First-principles data

Within HSE06 ΔSCF on r2SCAN+rVV10 geometries, a C atom (bonded to H and 2 C; one of 3 alike) of intact adsorbed MgCp2 on α-cristobalite SiO2(101) with 4.9 single silanols per nm² (coverage 0.61 per nm²) (remark: not checked against measurements; partly dissociated, with a bond stretched by over 18%) is found to have a carbon 1s core-electron binding energy shift (ΔCEBE) relative to the C site bonded to H, 2 C and Mg in a free magnesocene molecule of -0.82 eV.